Computed values

amorphous SiO2 film surface with an areal OH density of 4.1/nm², reaction [C4H10O2Si]H* + Hf(NMe2)4 → [C4H10O2Si]Hf(NMe2)3* + HNMe2 (Hf(NMe2)4 = tetrakis(dimethylamido)hafnium) at a full inhibitor layer of butyltrihydroxysilane (bound by Si(nBu)(OH)3 + H* → SiC4H11O2* + H2O; 2.8 per nm²), in-plane cell area 1.45 nm², pressure of the gas 10 Pa by transition-state theory on r2SCAN+rVV10 (remark: not checked against measurements; an upper limit; one patch of a glass that a learned potential made; the slab has a lower form; with estimated vibrations) -> base-10 logarithm of the per-site net rate in s⁻¹ at 150 °C, assuming no competing reactions 4.1, base-10 logarithm of the per-site net rate in s⁻¹ at 250 °C, assuming no competing reactions 4.1, base-10 logarithm of the per-site net rate in s⁻¹ at 350 °C, assuming no competing reactions 4.0
clean Ru(0001), reaction Hf(NMe2)4 → C8H23HfN4* + H* (by C-H scission; Hf(NMe2)4 = tetrakis(dimethylamido)hafnium) at a full inhibitor layer of 3-hexyne (bound by hexyne → C6H9* + ½ H2; 3.2 per nm²), less one molecule per cell,, in-plane cell area 1.57 nm², pressure of the gas 10 Pa by transition-state theory on optB88-vdW//r2SCAN+rVV10 (remark: not checked against measurements; assumes that the H is carried off; with estimated vibrations) -> base-10 logarithm of the per-site net rate in s⁻¹ at 150 °C, assuming no competing reactions -8.3, base-10 logarithm of the per-site net rate in s⁻¹ at 250 °C, assuming no competing reactions -8.0, base-10 logarithm of the per-site net rate in s⁻¹ at 350 °C, assuming no competing reactions -7.8
amorphous Al2O3 film surface with an areal OH density of 7.2/nm², reaction O-H* + MoO2Cl2 → O-MoO2Cl* + HCl at a full inhibitor layer of CF3COOH (bound by CF3COOH + OH* → C2O2F3* + H2O; 3.6 per nm²), less one molecule per cell,, in-plane cell area 1.11 nm², pressure of the gas 10 Pa by transition-state theory on r2SCAN+rVV10 (remark: not checked against measurements; one patch of a glass that a learned potential made; the slab has a lower form; with estimated vibrations) -> base-10 logarithm of the per-site net rate in s⁻¹ at 250 °C, assuming no competing reactions 1.8, base-10 logarithm of the per-site net rate in s⁻¹ at 400 °C, assuming no competing reactions 1.1, base-10 logarithm of the per-site net rate in s⁻¹ at 550 °C, assuming no competing reactions 0.7
bare Cu(111), reaction iPrOH → C3H7O* + H* (by C-H scission; iPrOH = isopropanol), 0.88 nm² cell, gas at 10 Pa by transition-state theory on rev-vdW-DF2//r2SCAN+rVV10 (remark: this method missed its lab check on sticking probabilities; a structure isn't fully relaxed; assumes that the H is carried off; with estimated vibrations) -> base-10 logarithm of the per-site net rate in s⁻¹ at 150 °C, assuming no competing reactions -7.8, base-10 logarithm of the per-site net rate in s⁻¹ at 250 °C, assuming no competing reactions -6.1, base-10 logarithm of the per-site net rate in s⁻¹ at 350 °C, assuming no competing reactions -5.0, base-10 logarithm of the per-site net rate in s⁻¹ at 450 °C, assuming no competing reactions -4.2